According to HISS, O vacancy with 2 added H atoms near the amorphous HfO2/amorphous InGa3Zn2O8 interface (1.0 Å deep in a-HfO2, measured from interface 1) (remark: one site in one model; one charge is only metastable; the passivant doesn't stay bonded at the defect; includes a wider rearrangement of the stack; the same calculation in HSE06 missed its lab check) has a thermodynamic transition level ε(+4/+3) relative to the valence band maximum of amorphous InGa3Zn2O8 of 6.25 eV.

At the HISS level, interstitial O near the a-Al2O3/a-InGa3Zn2O8 interface (1.2 Å into the amorphous Al2O3 from interface 2, bonded to 1 Ga + 1 O + 1 Zn at charge +2, bonded to 2 Al + 1 Zn at charge -2) (remark: one site in one model; the glass itself may hold the carrier; its depth differs with its charge; the same calculation in HSE06 missed its lab check) shows a thermodynamic transition level ε(+2/+1) relative to the valence band maximum of amorphous InGa3Zn2O8 of 0.88 eV.